DFT results

ferroelectric orthorhombic hafnium dioxide, O interstitial, charge +1, spin 1/2, about C1 symmetry, nucleus: O with 1 O at 1.32 Å and 3 Hf at 2.15 to 2.85 Å, part of the defect, 1.32 Å from the atom with the most spin; DFT-HSE06 (remark: this charge is never the stable one; the electron may be partly the host's own); principal ¹⁷O hyperfine value (smallest in size): 31.2 MHz; principal ¹⁷O hyperfine value (middle in size): 35.2 MHz; principal ¹⁷O hyperfine value (largest in size): -162 MHz; core-polarization part of the isotropic ¹⁷O hyperfine coupling: 52.7 MHz
α-quartz silicon(IV) oxide, complex of a B dopant on a Si site and a Mg dopant on a Si site, charge 0, spin 1/2, about C1 symmetry, nucleus: O with 1 O at 1.33 Å and 1 Si at 1.72 Å, 1.33 Å from the atom with the most spin; DFT-HSE06; principal ¹⁷O hyperfine value (smallest in size): 27.3 MHz; principal ¹⁷O hyperfine value (middle in size): 31.8 MHz; principal ¹⁷O hyperfine value (largest in size): -154 MHz; core-polarization part of the isotropic ¹⁷O hyperfine coupling: 48.5 MHz
sapphire (aluminium oxide), complex of a Si dopant on an Al site and a vacant O site, charge -2, spin 1/2, about C1 symmetry, nucleus: O with 4 Al at 1.85 to 1.97 Å, 2.96 Å from the atom with the most spin; DFT-HSE06; principal ¹⁷O hyperfine value (smallest in size): -30.2 MHz; principal ¹⁷O hyperfine value (middle in size): -30.3 MHz; principal ¹⁷O hyperfine value (largest in size): -39.7 MHz; core-polarization part of the isotropic ¹⁷O hyperfine coupling: 1.88 MHz
wurtzite ZnO (P63mc), P on O's site, charge 0, spin 1/2, about C1 symmetry, nucleus: O with 4 Zn at 1.97 to 1.99 Å, 3.29 Å from the atom with the most spin; DFT-HSE06; principal ¹⁷O hyperfine value (smallest in size): -8.48 MHz; principal ¹⁷O hyperfine value (middle in size): -8.68 MHz; principal ¹⁷O hyperfine value (largest in size): -27.6 MHz; core-polarization part of the isotropic ¹⁷O hyperfine coupling: 5.23 MHz
beta-gallia (C2/m), Cu dopant on a Ga site, charge 0, spin 1, on the Ga site with 6 O at a mean 2.00 Å, about Cs symmetry, nucleus: O with 3 Ga at 1.87 to 2.07 Å and 1 Cu at 2.05 Å, 2.05 Å from the atom with the most spin, mean of 2 alike; DFT-HSE06; principal ¹⁷O hyperfine value (smallest in size): -13.2 MHz; principal ¹⁷O hyperfine value (middle in size): -13.2 MHz; principal ¹⁷O hyperfine value (largest in size): -46.3 MHz; core-polarization part of the isotropic ¹⁷O hyperfine coupling: 8.74 MHz
monoclinic zirconium oxide, Sn dopant on a Zr site, charge +1, spin 1/2, about C1 symmetry, nucleus: O with 3 Zr at 2.04 to 2.18 Å, 2.87 Å from the atom with the most spin; DFT-HSE06; principal ¹⁷O hyperfine value (smallest in size): 0.97 MHz; principal ¹⁷O hyperfine value (middle in size): 1.35 MHz; principal ¹⁷O hyperfine value (largest in size): -19.0 MHz; core-polarization part of the isotropic ¹⁷O hyperfine coupling: 5.64 MHz